Computed values

Crystal  Space group  Method  Result
Ta3CN  P3m1  r2SCAN  density 14.90 g cm⁻³; energy above the convex hull of competing phases 170 meV per atom; crystal binding energy relative to isolated atoms 8.05 eV per atom; density of states at the Fermi energy 0.34 per eV per atom
Mo2O3  R-3c, no. 167  r2SCAN+U  mean atomic volume 11.9 Å³/atom
La7Mo7O30  R-3, no. 148  r2SCAN+U  shear modulus μ 55 GPa; elastic modulus (E) 143 GPa
LiNiN  Pmc21  r2SCAN  theoretical minimum direct band gap 0.69 eV